formula	symmetry	case	method	remark	result
6H-BaFeO3	P63/mmc	Y substituting for Ba (site 2 of 2), 1 in 6	r2SCAN	-	density of states within about 0.4 eV of the Fermi level 0.202 states/eV per atom; spin polarisation near the Fermi level -75.53 %; net spin moment of the cell 21 μB; largest spin moment on one atom 3.808 μB
orthorhombic Cr2Ti3N5 (001)	Immm	21.9 Å thick film	MS-PBEl	-	net magnetic moment 0.44 μB per atom
Ge2SeTe	Pmc21	sheet, 3 layers	r2SCAN+rVV10	doubtful: the cells may differ in a second way, such as a distortion that only some of them made, so their differences needn't come from the stated change	mean spacing of the layers 6.012 Å
hexagonal Al3CuTi2	P6_3/mmc	-	PBEsol	-	volume 14.9 Å³ per atom